Simulation summary

GGA-PBEsol predicts that a neutral C interstitial (C_{i}) in FeNi3 (space group Cm) (32-atom cell, Ni-rich) has a ΔEf of 0.80 eV.

MACE-MPA-0 (machine-learned potential) predicts that Ni5CuAu3 (space group Imm2) has a volume per atom of 13.5 Å³ per atom.